DFT results

| crystal | space group | system | theory | V_Co formation energy (RPA-corrected) [eV] |
|---|---|---|---|---|
| L10 CoPt | P4/mmm, #123 | neutral Co vacancy defect (VCo) | r2SCAN with the RPA's correction | 1.64 |